With SevenNet-0 (machine-learned potential), we obtain for BaHfFe2Si2 (No. 99) (-0.8% (100) biaxial strain) a volume of 19.9 Å³/atom.